We ran DFT-LDA on rhombohedral lithium niobate (R3c, No. 161) and found that its structural energy difference relative to the R-3c form is -25.67 meV atom⁻¹. We ran LDA (VWN) on tetragonal yttrium orthoaluminate (I4/mcm, No. 140) (remark: doubtful: it includes the strain energy of another functional's geometry) and found that its structural energy difference relative to the R-3c form is 17.53 meV atom⁻¹. When CaIrO3-type gallium oxide is calculated with PBE+D3 (remark: doubtful: it includes the strain energy of another functional's geometry), the structural energy difference relative to the R-3c form is 206.0 meV atom⁻¹. We ran r2SCAN meta-GGA on rhombohedral CuNbO3 (R3c, No. 161) and found that its structural energy difference relative to the R-3c form is -2.09 meV atom⁻¹. We ran PET-MAD-S 1.6 (machine-learned potential) on tetragonal lanthanum aluminate (I4/mcm, No. 140) and found that its structural energy difference relative to the R-3c form is 0.65 meV atom⁻¹. We ran vdW-DF2 on cubic YTiO3 (Pm-3m, No. 221) (remark: doubtful: it includes the strain energy of another functional's geometry) and found that its structural energy difference relative to the R-3c form is 205.3 meV atom⁻¹. We ran DFT (PBEsol) on Sc2O3 (R-3) and found that its structural energy difference relative to the R-3c form is 51.81 meV atom⁻¹. We ran MACE-MPA-0 (machine-learned potential) on LaGaO3 (Imma) and found that its structural energy difference relative to the R-3c form is -0.63 meV atom⁻¹. When cubic yttrium scandate (Pm-3m, No. 221) is calculated with DFT (PBE) (remark: doubtful: it includes the strain energy of another functional's geometry), the structural energy difference relative to the R-3c form is 395.2 meV atom⁻¹.